Simulation summary

HISS gives the (110) surface of NbWMo2 (F-43m) (6.7 Å film) a work function of 4.77 eV.